Computed values

Q: What does r2SCAN meta-GGA give for Ir4Pt4Cu3Ni3 in P1?
A: The density of states N(E) averaged over approximately EF ± 0.4 eV is 1.175 states/eV per atom and the enthalpy of mixing ΔH_mix from the C2/m end members Ir2Pt2Cu3 and Ir2Pt2Ni3 is 26.02 meV per atom.